First-principles data

Task: estimate the r2SCAN result for a Zn atom (bonded to 4 O; 2.95 Å from the defect) at an O vacancy holding two H (charge 0; as two H on metals; the missing O was bonded to 3 In and 1 Zn; nearest metals Zn at 2.3 Å, In at 2.3 Å, In at 2.4 Å, In at 2.5 Å and In at 3.0 Å) in amorphous In-Ga-Zn oxide (In:Ga:Zn = 1:3:6) (remark: not checked against measurements; a learned potential made the glass; with the core hole its sign may differ).
Answer: initial-state Zn 1s core-level binding energy shift relative to the Zn average in the defect-free film 0.15 eV and initial-state ΔBE(Zn 1s) vs. the same atom without the defect 0.01 eV

Task: estimate the r2SCAN result for a Zn atom (bonded to 3 O and 1 H; to 4 O without the defect; 1.88 Å from the defect) at an O vacancy holding two H (charge 0; as two H on metals; the missing O was bonded to 1 Ga and 3 Zn; nearest metals Zn at 1.6 Å, Ga at 2.0 Å, Zn at 2.2 Å, Zn at 2.3 Å and Ga at 3.3 Å) in amorphous oxide of Ga and Zn in the atomic ratio 1:5 (remark: not checked against measurements; a learned potential made the glass; with the core hole its sign may differ).
Answer: initial-state Zn 1s core-level binding energy shift relative to the Zn average in the defect-free film 0.31 eV and initial-state ΔBE(Zn 1s) vs. the same atom without the defect 0.54 eV